Calculations on the neutral V_{Si} defect in Ca2Pd2Si in Fdd2 (30-atom cell) with MS1 yield a density of states within about 0.4 eV of the Fermi level of 0.363 states/eV per atom.

With B1WC, we obtain for the Cd_{Al} defect in AgAuAl2O4 in P-6m2 (1 in 8) a calculated widest gap near the Fermi level of 1.479 eV and a calculated gap between filled and empty levels of 0.000 eV.

With DFT (PBEsol), we obtain for Pb5Sn3SeTe7 in R3m a calculated widest gap near the Fermi level of 0.270 eV and a calculated gap between filled and empty levels of 0.270 eV.

Calculations on Ta5Ti in P-6m2 with DFT (r2SCAN) (remark: doubtful: the cell and its end members may not have kept one structure) yield an energy of mixing from Ti and Ta in the P6/mmm structure of 4.958 meV/atom.

With hybrid DFT (HSE06), we obtain for NpO in Fm-3m a net moment of 1.70 μB/atom.

With BEEF-vdW, we obtain for the Rh_{Ni} defect in MoNiAl10 in R-3 (1 in 4) (remark: doubtful: it includes the strain energy of another functional's geometry) a substitution energy of -1.39 eV.

With DFT (PBEsol), we obtain for the Sb_{V} defect in MgVO3 in Cmcm (1 in 6) a substitution energy of 4.56 eV.

With DFT (LDA), we obtain for Cl substituting for O (site 1 of 6) in WMoO6 in Pm (1 in 24) (remark: doubtful) a net spin moment of the cell of 0.112 μB and a largest spin moment on one atom of 0.030 μB.

With DFT (LDA), we obtain for CrMnSe4 in P2/m a density of states within about 0.2 eV of the Fermi level of 0.402 states/eV per atom, a spin polarisation near the Fermi level of 60.08 % and a largest spin moment on one atom of 3.071 μB.

Calculations on the (100) surface plane of Nb7Mo in I4/mmm (6.9 Å film) with DFT (PBEsol) (remark: doubtful) yield a density of states within about 0.2 eV of the Fermi level of 1.273 states/eV per atom.

With r2SCAN+D3(BJ)-ATM, we obtain for the (001) surface plane of TaRhP in Pnma (10.7 Å film) a work function of 4.35 eV.

With DFT (LDA), we obtain for the neutral Ta_{i} defect in Ta2NbMoSe8 in Imm2 (24-atom cell) (remark: doubtful: the cells may differ in a second way, such as a distortion that only some of them made, so their differences needn't come from the stated change) a density of states within about 0.4 eV of the Fermi level of 0.448 states/eV per atom.

With DFT (r2SCAN), we obtain for the Ni_{Fe} defect in Fe2B3 in P63/mmc (6.25% Ni) a lattice constant a of 2.760 Å, a lattice constant c of 11.78 Å, a mean distance from the doped site to its 7 nearest neighbours of 2.066 Å and a change in volume per atom of 0.480 %.

Calculations on Ba6Sr2Pd in Fm-3m with SevenNet-l3i5 (machine-learned potential) (remark: without LO-TO splitting) yield a top optical phonon of 115 cm-1.

Calculations on the (010) surface plane of CrIr5 in Cmmm (11.4 Å film) with hybrid DFT (HSE06) yield a net moment of 0.22 μB/atom.

Calculations on the (001) surface of Ir2RhAl8 in Immm (17.1 Å film) with SOGGA yield a density of states within about 0.2 eV of the Fermi level of 0.323 states/eV per atom.